Computed values

formula & symmetry & case & method & result \\
\hline
Ag5BiO5 & C2/m & - & mBEEF & density of states within about 0.4 eV of the Fermi level 0.325 states/eV per atom \\
RuIrO4 & Pmn2_1 & (001) plane strained biaxially by +1.2% & PBEsol+DMFT & largest lasting moment of a d shell in the paramagnet 0.374 μB; largest instantaneous moment of a d shell 1.525 μB; mass enhancement of the quasiparticles 1.219 \\
BaCrS2 & P4/nmm & +1.5% biaxial strain in the (001) plane & PBEsol & energy relative to the unstrained cell 4.777 meV/atom; mean in-plane stress, positive in tension 2.251 GPa \\
VCrB2 & Amm2 & (001) biaxial strain, ε∥ = +2.25%, ε⊥ = 0 & r2SCAN & density of states within about 0.2 eV of the Fermi level 0.552 states/eV per atom; mean Fermi velocity 3.478 10⁵ m/s; energy relative to the unstrained cell 18.96 meV/atom; mean in-plane stress, positive in tension 15.11 GPa \\
sulfur dioxide (SO2) & Aea2 & - & LDA & computed band gap 2.09 eV \\
BaCd2P2 & P-3m1 & - & r2SCAN & lowest optical phonon at the zone centre (negative if imaginary) 69.17 cm⁻¹ \\
CrIr3 & P6_3/mmc & under uniaxial strain of +1.5% in the [0001] direction & PBEsol & mean transverse strain -0.324 % \\
Sc5Sb4S & Immm & -0.8% uniaxial strain along [010] & r2SCAN & volume 23.9 Å³/atom \\